First-principles data

Calculations on CoMoTi₂ in Fm-3m with r2SCAN yield a volume of 14 Å³/atom.